DFT results

rev-vdW-DF2 predicts that the breakup of surface-bound (CH3)2NNH2 into adsorbed N(CH3)2 and NH2 fragments on the (111) face of iridium already carrying 7.8 NH per square nanometer (1.03 nm² surface supercell) (remark: the layer has a lower arrangement that the search missed) has a d_TS(N–N) of the breaking bond of 1.77 Å, a magnitude of the imaginary frequency at the transition state in the rigid-slab approximation of 405 cm-1, a net atomic Bader charges summed over the adsorbate in the transition state of 0.02 e and a ZPE correction to the forward barrier of -0.03 eV.

r2SCAN+rVV10 predicts that an unsupported (0001) film of hexagonal (P-3m1) La2O3, 4 cation layers thick (indexed on a 3.9 × 3.9 × 6.1 Å cell, 2×2 supercell, 3 O per face replaced by NH, per 53 Å² cell) (remark: not checked against measurements; sensitive to the arrangement of H; the k-mesh can miss a band edge) has a two-surface average ionization energy (IE) of 4.64 eV, a mean electron affinity of the two faces of 1.29 eV and a computed E_gap (counting any surface states) of 3.4 eV.

HSE06 ΔSCF on r2SCAN+rVV10 geometries predicts that a C atom (in C2H6InO3; bonded to 2 H, O and In) of the adsorbed product of the step O-InMe2* + O3 → O-InMe(CH2-OOOH)* (earlier: InMe3 binds at O-H and loses Me as CH4) on hydroxylated bixbyite In2O3(111) surface with 3.4 bridging OH groups per nm² (areal coverage of 0.56 per square nanometer) (remark: its lab check passed, but had no case like this; the product may have lower forms) has a C 1s BE (vs. E_vac of the adsorbate-free surface, one-point calibration to experiment) of 289.92 eV.

transition-state theory on rev-vdW-DF2//r2SCAN+rVV10 predicts that the reaction O-H* + WF6 → O-WF5* + HF (first ligand exchange) on α-quartz SiO2(0001) with 9.7 geminal silanols per nm² (1.44 nm² surface cell) (remark: r2SCAN+rVV10 missed its lab check on barriers; a lower path may exist) has a log10 of the barrier-crossing rate in s⁻¹ per vacant site from the gas phase at 100 °C and 1 Torr of -8.9, a log10 of the barrier-crossing rate in s⁻¹ per vacant site from the gas phase at 200 °C and 1 Torr of -6.9, a log10 of the barrier-crossing rate in s⁻¹ per vacant site from the gas phase at 300 °C and 1 Torr of -5.6, a log10 of the barrier-crossing rate in s⁻¹ per vacant site from the gas phase at 400 °C and 1 Torr of -4.7, a log_10 k(100 °C) for barrier crossing by the adsorbed reactant (k in s⁻¹) of -0.7 and a log_10 k(200 °C) for barrier crossing by the adsorbed reactant (k in s⁻¹) of 1.7.

optB88-vdW//rev-vdW-DF2 predicts that an adlayer of cod on Al/Cu-terminated θ-CuAl2(101) (1.41 nm² cell, cod: 1,5-cyclooctadiene) (remark: not checked against measurements; the surface itself rearranges; a forced packing, past saturation) has an E_ads per adsorbate at 5.0 nm⁻² (average, negative = bound) of 1.70 eV.

rev-vdW-DF2 gives the reaction SiFI3* → SiI3* + F* on Mo/Si-terminated tetragonal MoSi2(110) (remark: this method missed its lab check; the saddle has no imaginary mode on a rigid slab; it probably has a faster way to split; an earlier saddle may be higher) a transition-state energy relative to the adsorbed reactant of 0.61 eV and an energy of the activated complex relative to the reactant in the gas phase of -2.52 eV.

r2SCAN on r2SCAN+rVV10 geometries predicts that the reaction Ge-Se + HF → Ge-F + H-Se of one molecule with one Ge-Se bond in amorphous GeSe (at one 2.4 Å bond picked as typical, with the attacked Ge bonded to 2 Se and 2 Ge, and the leaving Se to 2 Ge at an angle of 96° to the bond) (remark: the same calculation in r2SCAN+rVV10 missed its lab check on reaction energies; a learned potential made the glass; the attacked bond doesn't fully break) has an energy of the product minus that of the free molecule plus the empty glass of 0.75 eV.

HSE06 hybrid DFT gives arsenic on the gallium site near the HfO2/GaAs(110) interface (4.9 Å into GaAs from interface 2, lower (110) face of GaAs against HfO2, site bonded to 4 As) (remark: one site in one model; one charge is only metastable; this method missed its lab check; includes rebonding) a vertical trap level above E_V of GaAs, charge state -1 → 0 of 0.37 eV, a relaxation energy after the vertical transition from charge -1 to 0 of 1.20 eV and a mass-weighted structural difference between the equilibrium geometries in charge states 0 and -1 of 13.0 amu^½ Å.

harmonic transition-state theory on r2SCAN+rVV10//rev-vdW-DF2 gives the reaction Al(C2H5)(Cp)* → Al(Cp)* + C2H5* on Al/Cu-terminated η2-CuAl(001) (axes b < c < a) (remark: the same calculation in rev-vdW-DF2 missed its lab check on barriers) a log10 of the rate constant of the forward reaction in s⁻¹ at 200 °C of 10.5, a log10 of the rate constant of the forward reaction in s⁻¹ at 300 °C of 11.1, a log10 of the rate constant of the forward reaction in s⁻¹ at 400 °C of 11.5 and a base-10 logarithm of the per-site reverse rate constant in s⁻¹ at 300 °C and unit coverages of 9.5.

detailed balance with unit sticking on RPBE//rev-vdW-DF2 predicts that Al(N(CH3)2)Br2 on Al-terminated D0_23 ZrAl3(110) (remark: the same calculation in rev-vdW-DF2 missed its lab check on binding energies) has a log10 k_des (s⁻¹) at 200 °C of 3.0, a log10 k_des (s⁻¹) at 300 °C of 5.7 and a log10 k_des (s⁻¹) at 400 °C of 7.5.

ωB97X-D3(BJ) gives the transition state of the gas-phase protolysis Ti(N(CH3)2)3Cp + HCOOH → Ti(N(CH3)2)2(HCOO)Cp + HN(CH3)2 (step 1 of the 2-step singlet mechanism) a d(Ti–N) for the bond broken by the reaction of 2.05 Å, a Mayer bond order of the Ti–N bond broken in the reaction of 0.71, a d(H–O) for the bond broken by the reaction of 1.15 Å, a Mayer bond order of the H–O bond broken in the reaction of 0.65, a Ti-O bond distance (bond that forms during the reaction) of 3.69 Å and a MBO of the Ti–O bond that forms in the reaction of 0.03.

transition-state theory on rev-vdW-DF2//r2SCAN+rVV10 gives the etch step (*Ge)(*GeH)2Ge(CH3) + HF(g) → (*Ge)(*GeH)GeF(CH3) + *GeH2 (HF breaking the Ge-Ge chain bond) on Ge(110), with one H on each top Ge atom (1.36 nm² cell) (remark: r2SCAN+rVV10 missed its lab check on barriers) a log₁₀ of the barrier-crossing rate (s⁻¹ per free site) from the gas phase at 25 °C and 1 Torr of -25.7, a log₁₀ of the barrier-crossing rate (s⁻¹ per free site) from the gas phase at 250 °C and 1 Torr of -13.3, a log₁₀ of the barrier-crossing rate (s⁻¹ per free site) from the gas phase at 600 °C and 1 Torr of -6.6, a log10 of the forward rate constant (s⁻¹) at 25 °C, starting from the adsorbed reactant of -19.4 and a log10 of the forward rate constant (s⁻¹) at 250 °C, starting from the adsorbed reactant of -5.9.